Computed values

formula & space group & theory & effective mass of electrons [m0] \\
\hline
YAlF6 & P4/mmm & DFT (r2SCAN) & 0.61 \\
orthorhombic GaAl$_4$Sb$_5$ & Imm2 & PBE+D4 & 0.16 \\